formula; space group; method; result
LaRh6Si3Sb; P-6m2; r²SCAN; ⟨ε2^inter⟩ (800–2500 nm) 27
Zr3Sn; Pmmn; r²SCAN; maximum ρλ over the transport axes 22.1 ×10⁻¹⁶ Ω m²